Computed values

Task: estimate the optB88-vdW//rev-vdW-DF2 result for a C5H5 overlayer on Si-terminated Mo₅Si₃(110) (1.68 nm² cell) (remark: not checked against measurements).
Answer: mean formation energy per adsorbate (4.2 per nm², against CH4(g) and H2(g)) 5.41 eV, mean formation energy per adsorbate (4.8 per nm², against CH4(g) and H2(g)) 5.67 eV and mean formation energy per adsorbate (6.0 per nm², against CH4(g) and H2(g)) 6.02 eV